Calculated properties

Task: estimate the r2SCAN+D4 result for In<sub>3</sub>GaSe<sub>3</sub>S [No. 26].
Answer: volume per atom 27.8 Å^3/atom

Q: What does r2SCAN+rVV10 give for the (11-20) surface of Pd-Ni compound PdNi<sub>5</sub> [No. 164] (7.6 Å slab)?
A: The vacuum work function is 4.41 eV.

Q: What does r2SCAN+SOC give for a neutral niobium antisite on the hafnium site (Nb<sub>Hf</sub>) (site 2 of 2) in Hf<sub>3</sub>ZrNb<sub>2</sub>N<sub>6</sub> (hafnium zirconium niobium nitride) [No. 187] (48-atom supercell, elemental reference states)?
A: The formation energy is 1.29 eV.

Q: What does PBEsol give for an YAsS(010) slab [No. 62] (7.5 Å slab)?
A: The electron affinity is 4.41 eV.

Q: What does PET-OMAD-S (machine-learned potential) give for the (100) surface of CaAg<sub>2</sub>Ge<sub>2</sub> (calcium silver germanide) [No. 139] (8.6 Å slab)?
A: The surface energy σ is 0.92 J/m2.

Task: estimate the HSE06 result for Cd substituting for Tl in Pd2TlSe3 [P-3m1] (1 in 6) (remark: doubtful: it includes the strain energy of another functional's geometry).
Answer: ΔE<sub>sub</sub> 0.62 eV

Q: What does rev-vdW-DF2 give for a neutral tin antisite on the palladium site (Sn<sub>Pd</sub>) (site 1 of 4) in Pd-Au-Sn compound Pd<sub>9</sub>AuSn<sub>2</sub> [No. 123] (cell size N<sub>atoms</sub> = 24)?
A: The near-Fermi-level density of states (DOS, window half-width ≈ 0.4 eV) is 0.594 states/eV per atom.

Task: estimate the r2SCAN result for the (010) surface of InAlBSb3 [Cm] (4.2 Å film).
Answer: average nearest-neighbor distance 2.391 Å, vertical distance between the film's topmost and bottommost nuclei 2.758 Å and minimum distance between any two atoms 2.209 Å